monoclinic NbPd [C2/m], (100) face, 9.1-Å-thick slab | r²SCAN+SOC | calculated band gap Eg 0.00 eV
monoclinic Hf₃Zr₂S₂Se₈ [Cm], two-dimensional (2D) nanosheet, 2 layers thick | HSEsol+SOC | electron affinity χ 5.03 eV
trigonal Ru₅RhPt₂ [P3m1], (112̄0) face, 4.1-Å-thick slab | HSE06 | electronic DOS in a window of about ±0.2 eV centered on the Fermi energy 0.946 states/eV per atom
MgCd2Zn3Te6 [Pm], Hg substituting for Zn (site 3 of 3), 1 in 12 | DD-r²SCANH | calculated widest DOS gap near the Fermi level EF 2.103 eV | calculated ε(lowest unoccupied) − ε(highest occupied) 2.103 eV
monoclinic CaPdAu [C2/m], neutral gold-on-calcium antisite defect, 36-atom supercell | r²SCAN | average outward movement of the atoms coordinating the defect site -0.048 angstrom | largest atomic shift in the host crystal 0.402 angstrom
rhombohedral InGaSTe [R3m], two-dimensional (2D) nanosheet, 2 layers thick | r²SCAN+D3(BJ) (remark: doubtful) | ionisation energy 6.19 eV
tetragonal silver indium sulfide, chromium dopant on an indium site, 1 out of 10 | r²SCAN | ΔE_sub 0.75 eV
monoclinic Sr₃Ag₈In₃ [C2/m], neutral indium-on-silver antisite defect (6-fold site), 28-atom simulation cell, with respect to the elemental phases | PBEsol | formation energy E_f -0.30 eV